We ran GGA-PBEsol on rock salt HfC and found that its polycrystalline Poisson's ratio ν (Hill average) is 0.200, its longitudinal sound velocity v_l (polycrystalline) is 6.278 km s⁻¹, its transverse wave speed c_T in a polycrystalline solid is 3.844 km s⁻¹ and its elastic-constant Debye temperature T_D is 548.7 K. When HfC (Fm-3m) is measured, the Poisson's ratio is 0.17 (rock salt) and the Debye temperature is 461 K (NaCl type, 298 K, diffraction, X-ray Debye-Waller factors).
When A15 AuV3 is calculated with GGA-PBEsol, the polycrystalline Poisson's ratio ν (Hill average) is 0.339, the longitudinal sound velocity v_l (polycrystalline) is 5.466 km s⁻¹, the transverse wave speed c_T in a polycrystalline solid is 2.696 km s⁻¹ and the elastic-constant Debye temperature T_D is 375.1 K.
We ran GGA-PBEsol on B3 BeTe (at a pressure of 2 GPa) and found that its polycrystalline Poisson's ratio ν (Hill average) is 0.242, its longitudinal sound velocity v_l (polycrystalline) is 4.876 km s⁻¹, its transverse wave speed c_T in a polycrystalline solid is 2.844 km s⁻¹ and its elastic-constant Debye temperature T_D is 338.4 K.
When cubic AlP is calculated with GGA-PBE, the polycrystalline Poisson's ratio ν (Hill average) is 0.261, the longitudinal sound velocity v_l (polycrystalline) is 7.952 km s⁻¹, the transverse wave speed c_T in a polycrystalline solid is 4.525 km s⁻¹ and the elastic-constant Debye temperature T_D is 544.0 K. When it is measured, the Debye temperature is 687 K (300 K).
When Ca3GeAs (Pm-3m) is calculated with r2SCAN meta-GGA, the polycrystalline Poisson's ratio ν (Hill average) is 0.249, the longitudinal sound velocity v_l (polycrystalline) is 4.844 km s⁻¹, the transverse wave speed c_T in a polycrystalline solid is 2.801 km s⁻¹ and the elastic-constant Debye temperature T_D is 289.4 K.
We ran GGA-PBEsol on A15 AuTa3 and found that its polycrystalline Poisson's ratio ν (Hill average) is 0.346, its longitudinal sound velocity v_l (polycrystalline) is 4.260 km s⁻¹, its transverse wave speed c_T in a polycrystalline solid is 2.068 km s⁻¹ and its elastic-constant Debye temperature T_D is 267.6 K.
We ran GGA-PBEsol on cubic BAs (-1.6% equibiaxial strain in (111)) and found that its polycrystalline Poisson's ratio ν (Hill average) is 0.167, its longitudinal sound velocity v_l (polycrystalline) is 7.889 km s⁻¹, its transverse wave speed c_T in a polycrystalline solid is 4.987 km s⁻¹ and its elastic-constant Debye temperature T_D is 691.7 K. As measured, unstrained BAs (cubic, F-43m) has a Poisson's ratio of 0.22. As measured, unstrained BAs (zincblende, F-43m) has a Debye temperature of 800 K.
When ZnTe is calculated with GGA-PBEsol, the polycrystalline Poisson's ratio ν (Hill average) is 0.294, the longitudinal sound velocity v_l (polycrystalline) is 3.803 km s⁻¹, the transverse wave speed c_T in a polycrystalline solid is 2.054 km s⁻¹ and the elastic-constant Debye temperature T_D is 224.9 K. As measured, it has a Poisson's ratio of 0.31, a longitudinal speed of sound of 3.8 km/s (298 K) and a Debye temperature of 225 K (cubic, single crystal).
We ran GGA-PBEsol on GaP and found that its polycrystalline Poisson's ratio ν (Hill average) is 0.241, its empirical Vickers hardness estimate is 8.084 GPa, its longitudinal sound velocity v_l (polycrystalline) is 6.136 km s⁻¹, its transverse wave speed c_T in a polycrystalline solid is 3.585 km s⁻¹ and its elastic-constant Debye temperature T_D is 435.6 K. When it is measured, the Poisson's ratio is 0.31 (single crystal), the microindentation hardness is 9.2 GPa (300 K), the longitudinal speed of sound is 6.3 km/s, the transverse speed of sound is 3.75 km/s and the Debye temperature is 446 K (300 K).
We ran GGA-PBE on antifluorite Li2S (Fm-3m) and found that its polycrystalline Poisson's ratio ν (Hill average) is 0.180, its longitudinal sound velocity v_l (polycrystalline) is 7.181 km s⁻¹, its transverse wave speed c_T in a polycrystalline solid is 4.486 km s⁻¹ and its elastic-constant Debye temperature T_D is 590.4 K.
When LaH3 (Fm-3m) is calculated with GGA-PBEsol, the polycrystalline Poisson's ratio ν (Hill average) is 0.342.
We ran PET-OMAD-S (machine-learned potential) on rock-salt MgSe (Fm-3m) and found that its polycrystalline Poisson's ratio ν (Hill average) is 0.226, its longitudinal sound velocity v_l (polycrystalline) is 5.307 km s⁻¹, its transverse wave speed c_T in a polycrystalline solid is 3.157 km s⁻¹ and its elastic-constant Debye temperature T_D is 382.1 K.
When L12 Cu3Au (Pm-3m) is calculated with GGA-PBEsol, the polycrystalline Poisson's ratio ν (Hill average) is 0.353, the longitudinal sound velocity v_l (polycrystalline) is 4.461 km s⁻¹, the transverse wave speed c_T in a polycrystalline solid is 2.127 km s⁻¹ and the elastic-constant Debye temperature T_D is 304.8 K. Measurements on it find a Debye temperature of 285 K (calorimetric, low-temperature limit).
We ran GGA-PBEsol on InP and found that its polycrystalline Poisson's ratio ν (Hill average) is 0.292, its empirical Vickers hardness estimate is 4.873 GPa, its longitudinal sound velocity v_l (polycrystalline) is 4.796 km s⁻¹, its transverse wave speed c_T in a polycrystalline solid is 2.599 km s⁻¹ and its elastic-constant Debye temperature T_D is 294.0 K. As measured, it has a Poisson's ratio of 0.369 (zincblende, 300 K, stress and strain within {111} plane; derived from measured elastic constants, ultrasonic wave velocity), a microindentation hardness of 540 kgf/mm², or 5.3 GPa, a longitudinal speed of sound of 5.13 km/s (zincblende, 300 K), a transverse speed of sound of 3.1 km/s and a Debye temperature of 420 K (zincblende, 273 K, calorimetric).
When B1 BaS is calculated with GGA-PBE, the polycrystalline Poisson's ratio ν (Hill average) is 0.256, the longitudinal sound velocity v_l (polycrystalline) is 4.192 km s⁻¹, the transverse wave speed c_T in a polycrystalline solid is 2.401 km s⁻¹ and the elastic-constant Debye temperature T_D is 247.1 K.
We ran GGA-PBEsol on B1 SrS (+2.4% equibiaxial strain in (001)) and found that its polycrystalline Poisson's ratio ν (Hill average) is 0.211, its longitudinal sound velocity v_l (polycrystalline) is 4.911 km s⁻¹, its transverse wave speed c_T in a polycrystalline solid is 2.972 km s⁻¹ and its elastic-constant Debye temperature T_D is 323.4 K.